Computed values

Crystal  Space group  System  Functional  Result
Cd4HgZnTe6  P3m1  +3% uniaxial strain along [0001], other dimensions held  PBEsol  E(ε) − E(0) 6.435 meV atom⁻¹; longitudinal stress in uniaxial tension (+) or compression (−) 2.171 GPa
Bi4 Mg2 Pd4 Ti1 Zr1  No. 82  -  SevenNet-l3i5 (machine-learned potential)  minimum optical phonon frequency ω_min at the Γ point (imaginary modes negative) 50.15 cm^-1
Co1 La1 Sn6  No. 123  -  PET-OMat-S (machine-learned potential)  atomic volume 26.9 Å³ per atom
C1 Si1 Ti3  No. 63  -  r2SCAN  formation enthalpy -0.90 eV/atom
Ni5PdAl2  I4/mmm  -  SCAN+rVV10  DOS within ~0.2 eV of E_F 0.549 states/eV per atom; electron spin polarization in an energy window around E_F -62.03 %; maximum atom-resolved spin moment 0.388 μB
Au2 In4 Sb1  No. 107  -  OFR2  DOS within ~0.2 eV of E_F 0.406 states/eV per atom
Au1 Cu1 Sb2 Sr4  No. 123  -  PBEsol  stiffness matrix element C33 80.31 GPa; stiffness matrix element C44 21.60 GPa; polycrystalline Poisson's ratio ν (Hill average) 0.247; polycrystalline longitudinal sound velocity 3.483 km s⁻¹; v_t (polycrystal) 2.018 km s⁻¹; Debye characteristic temperature from elastic data 216.7 K
K2 O6 Po1 Zr1  No. 225  -  r2SCAN  atomic volume 14.0 Å³ per atom
BaCoO2  Cmme  -  PBEsol  DOS within ~0.4 eV of E_F 0.803 states/eV per atom; maximum atom-resolved spin moment 2.001 μB
orthorhombic mercuric oxide  -  -2.4% uniaxial strain parallel to [010]  rev-vdW-DF2  reciprocal of the direction-averaged inverse hole effective mass 1.261 m0; median photon energy hν for optical transitions 4.886 eV; E(ε) − E(0) 1.564 meV atom⁻¹; longitudinal stress in uniaxial tension (+) or compression (−) -1.082 GPa
Cd1 Mg1 Se3 Zn1  No. 186  -  PBEsol  formation enthalpy -0.79 eV/atom
Ir1 Mg2 O6 Zn1  No. 146  -  MS1  DOS within ~0.2 eV of E_F 0.714 states/eV per atom